formula & symmetry & theory & powder SHG coefficient [pm/V] & d$_{max}$ for E(2ω) ∥ E(ω) [pm/V] & Miller's rule coefficient Δ [pm/V] \\
\hline
Ag2HfF6 & P-62m & r2SCAN & 0.95 & 1.38 & 0.120 \\
RbMgPO4·6H2O & Pmn21 & r2SCAN & 0.52 & 0.84 & 0.256 \\